DFT results

Calculations on the fluorine-vacancy pair (F_O–v_O) in monoclinic HfO2 [P2_1/c] (charge state -1, at two O sites coordinated by 4 Hf at 2.14–2.25 Å and 3 Hf at 2.04–2.14 Å, respectively) with r2SCAN yield a q_Bader(Hf) for one atom 1.2 Å from the defect center of 1.72 e, a q_Bader(O) for one atom 2.0 Å from the defect center of -1.36 e, a q_Bader(O) for one atom 2.1 Å from the defect center of -1.30 e, a q_Bader(Hf) for one atom 2.4 Å from the defect center of 2.14 e, a q_Bader(Hf) for one atom 2.6 Å from the defect center of 2.25 e and a q_Bader(O) for one atom 2.9 Å from the defect center of -1.36 e.